First-principles data

Within r²SCAN, KGdTe₄ [No. 125] is found to have a shear modulus of elasticity of 17.7 GPa and an E-modulus of 44 GPa.
Within r²SCAN, Y₂TcOs₃ [No. 194] is found to have a shear modulus of elasticity of 35 GPa and an E-modulus of 101 GPa.
Within r²SCAN, Zr6Rh2Ag [I4/mcm] is found to have a shear modulus of elasticity of 12 GPa and an E-modulus of 36 GPa.
Cs₂EuF₆ [No. 139] was studied in r²SCAN, where its shear modulus of elasticity equals 4 GPa and its E-modulus equals 12 GPa.
hexagonal Pd₂As (spin-unpolarized) was studied in r2SCAN+rVV10, where its shear modulus of elasticity equals 18 GPa and its E-modulus equals 51 GPa.
Within r²SCAN, EuGa₃ [No. 221] is found to have a shear modulus of elasticity of 45.9 GPa and an E-modulus of 108 GPa.
Within r2SCAN+U, U₅O₁₃ [No. 55] is found to have a shear modulus of elasticity of 64.3 GPa and an E-modulus of 172 GPa.
HfCo₂P₂ [No. 62] was studied in r²SCAN, where its shear modulus of elasticity equals 96 GPa and its E-modulus equals 248 GPa.
Within GGA-PBE, NiB [I41/amd] is found to have a shear modulus of elasticity of 103.2 GPa and an E-modulus of 273 GPa.
BaNi₂AsP [No. 129] was studied in r²SCAN, where its shear modulus of elasticity equals 34 GPa and its E-modulus equals 89 GPa.
FeRuAl₂ [No. 139] was studied in r²SCAN, where its shear modulus of elasticity equals 88 GPa and its E-modulus equals 226 GPa.
Within r2SCAN+rVV10, BaC2 [C2/c] is found to have a shear modulus of elasticity of 11 GPa and an E-modulus of 31 GPa.
Within r²SCAN, GdBiNb2O8 [C2] is found to have a shear modulus of elasticity of 55 GPa and an E-modulus of 146 GPa.
Within r²SCAN, UCuSn [P63/mmc] is found to have a shear modulus of elasticity of 44 GPa and an E-modulus of 110 GPa.
Within r²SCAN, YBi2O4I [P4/mmm] is found to have a shear modulus of elasticity of 42 GPa and an E-modulus of 105 GPa.
Within r²SCAN, La₂Au₂ZnAl [No. 26] (spin-unpolarized) is found to have a shear modulus of elasticity of 19.1 GPa and an E-modulus of 52.7 GPa.
Mg₂Pt₂Sn [No. 127] was studied in r²SCAN, where its shear modulus of elasticity equals 33.2 GPa and its E-modulus equals 90.5 GPa.
HfCrB4 [Cmmm] was studied in GGA-PBE, where its shear modulus of elasticity equals 213.4 GPa and its E-modulus equals 502 GPa.
Within r²SCAN, CrIr₃ [No. 194] is found to have a shear modulus of elasticity of 175 GPa and an E-modulus of 443 GPa.
Within r²SCAN, CeIr₂Si₂ [No. 129] is found to have a shear modulus of elasticity of 81 GPa and an E-modulus of 210 GPa.
Within r²SCAN, Os₂SbAsTe₂ [No. 2] is found to have a shear modulus of elasticity of 92.4 GPa and an E-modulus of 225 GPa.
TaOsIrZn [No. 216] was studied in GGA-PBE, where its shear modulus of elasticity equals 115 GPa and its E-modulus equals 300 GPa.
Zr₂Si [No. 140] was studied in GGA-PBE, where its shear modulus of elasticity equals 88 GPa and its E-modulus equals 214 GPa.
Within r²SCAN, EuNbO₂N [No. 26] is found to have a shear modulus of elasticity of 76.8 GPa and an E-modulus of 198 GPa.
Within r²SCAN, BaAl₂GeSi [No. 107] is found to have a shear modulus of elasticity of 24 GPa and an E-modulus of 62 GPa.
Within r²SCAN, Zr6FeAl2 [P-62m] is found to have a shear modulus of elasticity of 52 GPa and an E-modulus of 133 GPa.
Within r²SCAN, Eu2C6HS [P3m1] is found to have a shear modulus of elasticity of 73 GPa and an E-modulus of 176 GPa.
Within r²SCAN, Li₃SbO₄ [No. 139] is found to have a shear modulus of elasticity of 91 GPa and an E-modulus of 208 GPa.
Within r²SCAN, SnOsSe [No. 31] (spin-unpolarized) is found to have a shear modulus of elasticity of 93 GPa and an E-modulus of 227 GPa.
Within r²SCAN, LuScCo₆B₄ [No. 191] (spin-unpolarized) is found to have a shear modulus of elasticity of 138 GPa and an E-modulus of 346 GPa.
NbRuSi [P-62m] was studied in r²SCAN, where its shear modulus of elasticity equals 110 GPa and its E-modulus equals 288 GPa.
Within r²SCAN, Th2Zn17-type Gd₂Co₁₇ is found to have a shear modulus of elasticity of 60 GPa and an E-modulus of 159 GPa.